Simulation summary

Task: estimate the r2SCAN + dilute-defect thermodynamics result for Al3 Y1 (P6_3/mmc) (off-stoichiometric, +0.2 at.% Al) (remark: this method missed its lab check on diffusion in compounds; a lower path may exist).
Answer: Q_eff (Y vacancy, ∥ c, 300 °C), formation plus migration 4.29 eV, Q_eff for c-axis diffusion via divacancies at 300 °C, E_f + E_m 4.23 eV and effective diffusion activation energy, interstitial Y, c direction, 300 °C, including formation and migration contributions 8.24 eV